Calculated properties

We ran PBEsol on rescaled r2SCAN geometries on the V_N–P complex in cubic TiN (titanium mononitride) [Fm-3m] (P next to 6 Ti) (remark: not checked against measurements; the small cell strains the interstitial, raising its energy) and found that its vacancy trapping energy of interstitial phosphorus neglecting zero-point energy (positive when trapping is favorable) is 6.73 eV and its trapping energy of interstitial phosphorus at the vacancy (positive if trapping is favourable, including r2SCAN zero-point energy) is 6.73 eV.